the reaction Rh(C2H4)2(acac)* → Rh(C2H4)2* + acac* on Rh(111) precovered with 5.1 C2H5 per nm², 1.57 nm² cell, acac: acetylacetonate / rev-vdW-DF2 (remark: DFT didn't follow the whole path) / transition-state Rh–O bond length for the bond being broken 2.67 Å / imaginary frequency of the transition state (magnitude, rigid slab) 75 cm-1 / Q_ads^TS (Bader, net) -0.24 e / ZPE correction to Ea,fwd -0.09 eV